DFT results

| formula | space group | system | method | remark | result |
|---|---|---|---|---|---|
| Zr4NiGaN2 (zirconium nickel gallium nitride) | P-6m2 | -0.75% biaxial strain in the (0001) plane | r²SCAN | - | DOS near E_F (about ±0.2 eV) 0.683 states/eV per atom; E_strain 1.185 meV/atom; half-trace of the in-plane stress tensor (compression negative) -1.848 GPa |
| AsAu2GaSe4 | I-4 | - | r²SCAN | - | E_form -0.09 eV per atom |
| Y3RuPb3Ge2 | P-62m | - | r2SCAN+SOC | - | DOS near E_F (about ±0.2 eV) 0.459 states/eV per atom |
| disilver trioxide | Fdd2 | +2% biaxial strain in the (100) plane, other dimensions held | r²SCAN | - | hole conductivity effective mass (directional harmonic mean) 3.294 m0; E_strain 6.106 meV/atom; half-trace of the in-plane stress tensor (compression negative) 4.158 GPa |
| intermetallic LaNb2Al4 | I4/mmm | - | PBEsol | - | C33 157.2 GPa; C44 46.62 GPa; Poisson's ratio (Voigt–Reuss–Hill average) 0.274; longitudinal wave velocity of the polycrystalline aggregate 5.830 km/s; transverse wave speed c_T in a polycrystalline solid 3.252 km/s; Debye characteristic temperature from elastic data 404.8 K |
| intermetallic TbCrPb | Pnma | - | PBE | - | V/N 24.7 Å³/atom |
| Ag2Zn3In3 | R32 | on the lattice of Ag2Zn3Al3 | r²SCAN | - | DOS near E_F (about ±0.2 eV) 0.138 states/eV per atom |
| CaTi2O5 (calcium titanium oxide) | P-1 | on the lattice of CaGe2O5 | SCAN | - | median optical transition energy E_med 7.232 eV |
| intermetallic Pd6AuCu2Sn3 | Pmmm | -1.5% biaxial strain in the (010) plane | r²SCAN | - | lattice parameter a 3.813 Å; lattice parameter b 4.134 Å; lattice constant c 11.96 Å; mass per unit volume 11.62 g/cm³; mean NN distance 2.734 Å; minimum first-shell distance around Cu 2.705 Å |
| intermetallic Hf5Bi4 | I4/m | - | BEEF-vdW | - | DOS near E_F (about ±0.2 eV) 1.058 states/eV per atom |
| silver niobium oxide | R-3 | - | revTPSS | - | hole conductivity effective mass (directional harmonic mean) 2.194 m0 |
| Ba2HfFeO6 (barium hafnium iron oxide) | Fm-3m | - | r²SCAN | doubtful | V/N 13.3 Å³/atom |